Simulation summary

When Zr2B2C [R-3m] is calculated with DFT-PBEsol, the resistivity at 300 K is 7.0 μΩ cm.
We ran DFT (r2SCAN) on Sc3Ru4In [Im-3m] and found that its bulk modulus is 159 GPa.
We ran DFT (r2SCAN) on WTiMg3N5 [Cm] and found that its bulk modulus is 176 GPa.
When TiSiO4 [I41/a] is calculated with r²SCAN+U, the formation energy is -3.04 eV/atom.
We ran a learned potential, on a structure that the potential relaxed and DFT didn't on ReFeN2 [P63/mmc] and found that its volume by a learned potential, on a structure that it relaxed and DFT didn't is 9.52 Å³ per atom, its formation energy by a learned potential, on a structure that it relaxed and DFT didn't is 0.124 eV per atom and its energy above rivals by a learned potential, on a structure that it relaxed and DFT didn't is 155 meV per atom.
When ScRhB2O6 [R-3] (temperature: 300, grain: 1000) is calculated with DFT (r2SCAN), the lattice thermal conductivity along c at 300 K by the Boltzmann equation in r2SCAN is 20.03 W/(m K).
When Be2BCON3 [P1] is calculated with rev-vdW-DF2, the volume is 9.2 Å³/atom.
We ran hybrid DFT (HSE06) on InBe2CuSe4 [I-42m] and found that its volume is 20.7 Å³/atom.